Calculations on gaseous HfF2 (name: hafnium difluoride) with ωB97M-V//ωB97X-D3(BJ) yield a Hf 5d share of the extra electron's orbital in the relaxed anion of 93 %, a share of the extra electron's orbital in the relaxed anion that lies outside the free atoms' occupied shells of 6 % and a root-mean-square radius of the extra electron's orbital in the relaxed anion of 1.6 Å.
Calculations on the 30° Shockley partial in BN [F-43m] (Burgers vector 1/6⟨112⟩, line along ⟨110⟩, glide plane (111), core structure: shuffle set, without the glide set's core column, dipole array with cores 12 Å apart) with r2SCAN meta-GGA (remark: not checked against measurements) yield a shortest B-N bond (at the B core) of 1.50 Å and a longest B-N bond (at the B core) of 1.67 Å.